Simulation summary

Q: What does GGA-PBEsol give for LuAgRb₂F₆ (space group Fm3̄m)?
A: The C44 is 7.72 GPa, the Poisson's ratio (Voigt–Reuss–Hill average) is 0.389, the longitudinal sound velocity v_l (polycrystalline) is 3.449 km/s, the speed of sound (shear waves, polycrystal) is 1.470 km/s and the θ_D from the mean sound velocity is 187.8 K.

Q: What does PET-OMat-S (machine-learned potential) give for Ir₆CoRu (space group P4/mmm)?
A: The C44 is 237.5 GPa, the maximum zone-centre phonon frequency ω_max of the modelled cell is 223.4 cm-1, the Poisson's ratio (Voigt–Reuss–Hill average) is 0.226, the longitudinal sound velocity v_l (polycrystalline) is 5.368 km/s, the speed of sound (shear waves, polycrystal) is 3.193 km/s and the θ_D from the mean sound velocity is 436.8 K.